Computed values

Crystal  Space group  System  Theory  Remark  Result
orthorhombic AgYSrTe$_{3}$  Cmcm, orthorhombic  at the lattice parameters of BaYAgTe$_{3}$  PBEsol  doubtful  ⟨ε$_{∞}$⟩ 9.365; isotropically averaged refractive index n(λ → ∞) 3.060
Nb5AlC2  P-6m2  -  PET-OMAD-S (machine-learned potential)  -  lowest zone-center optical phonon frequency (negative if imaginary) -37.78 cm^-1